Calculated properties

| Formula | Symmetry | Case | Method | Remark | Result |
|---|---|---|---|---|---|
| Hf4O4TeS3 | #107 | I4mm-ordered, unlike-pair fraction 43% | rev-vdW-DF2 | - | energy relative to the I4mm order with 57% unlike pairs -0.002 meV/atom |
| Mn2Co3Au3 | Pmmm | - | r2SCAN | - | bulk modulus 143 GPa |
| HfZrMo4O16 | C2/m | +1% uniaxial strain along [100] | PBEsol | doubtful | electron effective mass 0.91 electron masses |
| ZnGd3O | #166 | lattice fixed to that of MgGd3O | HSE06 | - | density of states within about 0.4 eV of the Fermi level 0.555 states/eV per atom; largest spin moment on one atom 7.118 μB |
| 1T-PdSe2 | P-3m1 | - | HSE06+D3(BJ) | - | elastic constant C13 58.89 GPa; elastic constant C33 91.49 GPa; elastic constant C44 37.08 GPa; Poisson's ratio (Hill average) 0.304; longitudinal speed of sound in a polycrystal 4.185 km/s; transverse speed of sound in a polycrystal 2.220 km/s |
| KUCuTe3 | Cmcm | - | PBEsol | - | longitudinal speed of sound in a polycrystal 2.346 km/s; transverse speed of sound in a polycrystal 1.210 km/s; elastic Debye temperature 129.1 K |
| RbCo3O6 | #12 | - | HSE06 | - | magnetic moment 0.20 μB per atom |
| Ru7Al3 | #12 | under 4 GPa | r2SCAN | - | lattice constant a 12.47 Å; lattice constant b 4.297 Å; lattice constant c 5.170 Å; density 9.761 g/cm³; mean distance to the nearest neighbour 2.540 Å; shortest distance from Ru to its first shell of neighbours 2.518 Å |
| Y3Ru2Sn | #123 | - | HSE06 | - | bulk modulus 96 GPa |
| FeCoPd4Ni5 | #8 | -3% isotropic strain within the (001) plane | SevenNet-0 (machine-learned potential) | - | volume 12.4 Å³ per atom |
| alpha-Mg2C3 | - | - | rSCAN | doubtful | hole mass (harmonic mean over directions) 1.247 m_e |
| CdGa3 | #65 | +2% [010] uniaxial strain, lateral dimensions fixed | r2SCAN | doubtful | mean Fermi velocity 12.22 10⁵ m/s; energy relative to the unstrained cell 1.785 meV/atom |